Simulation summary

We ran LAK on r²SCAN geometries on an O atom (neighbours Zn at 1.94 Å (which has 4 O), Zn at 1.94 Å (4 O), Zn at 2.02 Å (4 O), In at 2.22 Å (4 O); 2.97 Å from the defect) at an O vacancy (charge +1; the missing O was bonded to 1 In and 3 Zn; nearest metals In at 1.8 Å, Zn at 2.2 Å, Zn at 2.4 Å, Zn at 2.5 Å and Ga at 3.5 Å) in a-InGaZnO4 cooled at a rate of 270 × 10¹² K/s (remark: not checked against measurements; a learned potential made the glass; it may ionize in a larger cell; this form is never the stable one in HSE06) and found that its ¹⁷O isotropic hyperfine coupling constant is -95.0 MHz, its ¹⁷O hyperfine tensor eigenvalue closest to zero is -79.0 MHz, its intermediate-magnitude ¹⁷O A-tensor principal component is -79.0 MHz and its largest-magnitude ¹⁷O A-tensor principal component is -126 MHz.
When an O atom (neighbours Zn at 1.98 Å (which has 5 O), Zn at 2.03 Å (3 O), Ga at 2.05 Å (5 O), In at 2.09 Å (4 O); 2.38 Å from the defect) at an O vacancy holding one H (charge 0; as H on metal; the missing O was bonded to 1 In and 2 Zn; nearest metals In at 1.6 Å, Zn at 2.2 Å, Zn at 2.4 Å, Zn at 3.1 Å and Ga at 3.4 Å) in amorphous phase of In-Ga-Zn-O with 1:1:2 cation stoichiometry is calculated with r2SCAN meta-GGA (remark: not checked against measurements; a learned potential made the glass; it may ionize in a larger cell; this form is never the stable one in HSE06), the ¹⁷O isotropic hyperfine coupling constant is -46.1 MHz, the ¹⁷O hyperfine tensor eigenvalue closest to zero is -30.4 MHz, the intermediate-magnitude ¹⁷O A-tensor principal component is -30.6 MHz and the largest-magnitude ¹⁷O A-tensor principal component is -77.3 MHz.
When an O atom (neighbours Ga at 1.81 Å (which has 3 O), Zn at 1.94 Å (4 O), Zn at 2.02 Å (4 O); 2.66 Å from the defect) at an O vacancy (charge +1; the missing O was bonded to 2 Ga and 1 Zn; nearest metals Ga at 1.4 Å, Ga at 1.7 Å, Zn at 2.6 Å, Zn at 3.1 Å and Zn at 3.2 Å) in amorphous Ga-Zn oxide (Ga:Zn = 1:5) is calculated with LAK on r²SCAN geometries (remark: not checked against measurements; a learned potential made the glass; the structure isn't a minimum in HSE06; this form is never the stable one in HSE06), the ¹⁷O isotropic hyperfine coupling constant is -43.2 MHz, the ¹⁷O hyperfine tensor eigenvalue closest to zero is -24.7 MHz, the intermediate-magnitude ¹⁷O A-tensor principal component is -25.3 MHz and the largest-magnitude ¹⁷O A-tensor principal component is -79.6 MHz.
When an O atom (neighbours Ga at 1.84 Å (which has 4 O), Ga at 1.84 Å (4 O), Zn at 2.03 Å (4 O); 2.49 Å from the defect) at interstitial H (charge 0; as H on metal; nearest metals Zn at 1.7 Å, Zn at 1.8 Å, Ga at 3.2 Å, Ga at 3.3 Å and Ga at 3.3 Å) in non-crystalline Ga-Zn oxide of metal composition Ga:Zn = 1:1 is calculated with LAK on r²SCAN geometries (remark: a learned potential made the glass; the structure isn't a minimum in HSE06; this form is never the stable one in HSE06), the ¹⁷O isotropic hyperfine coupling constant is -33.9 MHz, the ¹⁷O hyperfine tensor eigenvalue closest to zero is -22.6 MHz, the intermediate-magnitude ¹⁷O A-tensor principal component is -22.7 MHz and the largest-magnitude ¹⁷O A-tensor principal component is -56.4 MHz.